According to TM, monoclinic AlAg$_{2}$ (010) in P2$_{1}$/m (8.9 Å thin film) (remark: doubtful: it includes the strain energy of another functional's geometry) has a surface energy of 1.38 J/m2.
According to vdW-DF3-opt2, trigonal Ca$_{2}$TeCl$_{2}$ (11$\bar{2}$0) in P$\bar{3}$m1 (9.0 Å thin film) has a surface energy of 0.56 J/m2.
At the optB88-vdW level, trigonal Al$_{2}$Ir$_{3}$Mn (10$\bar{1}$0) in P$\bar{3}$m1 (14.7 Å thin film) (remark: doubtful: it includes the strain energy of another functional's geometry) shows a surface energy of 2.60 J/m2.
At the DFT-HSE06 level, tetragonal Pd$_{2}$SrSi$_{2}$ (100) in I4/mmm (4.3 Å thin film) (remark: doubtful: it includes the strain energy of another functional's geometry) shows a surface energy of 1.00 J/m2.